Calculated properties

HSE06@PBE run on CdZnCl4, 2D sheet finished: theoretical bandgap energy = 5.4 eV